* Hf3ZrRu4 [C2/m]: BEEF-vdW (remark: doubtful: it includes the strain energy of another functional's geometry) ΔEf -0.78 eV per atom
* GaB4As3P2 [R3m]: PBEsol ΔEf -0.06 eV per atom
* Pt3NbS4Se4 [P-6m2]: r2SCAN+D3(BJ) ΔEf -0.19 eV per atom
* Cu5Ag2 [I4/mmm]: r2SCAN ΔEf 0.06 eV per atom
* MnCs2F2Cl4 [I4/mmm]: WC ΔEf -1.90 eV per atom
* PbAu2SiSe4 [I222]: HSE06 ΔEf -0.36 eV per atom
* Hg2Mg5S4Se3 [R3m]: HSE06 ΔEf -1.12 eV per atom
* Ta2TiZrSi4Ge4 [Pmm2]: PBEsol ΔEf -0.42 eV per atom
* HfTiSe4 [C2/m]: rev-vdW-DF2 ΔEf -1.23 eV per atom
* NpCo2Ge2 [I4/mmm]: SevenNet-l3i5 (machine-learned potential) ΔEf -0.13 eV per atom
* moly disulfide (MoS2) [P63mc]: BEEF-vdW ΔEf -0.63 eV per atom [experimental value: MoS2 (P63/mmc): formation enthalpy = -276.1 kJ/mol (single crystal, 298 K)]
* Ni5PtCo6 [Immm]: MACE-MPA-0 (machine-learned potential) ΔEf -0.01 eV per atom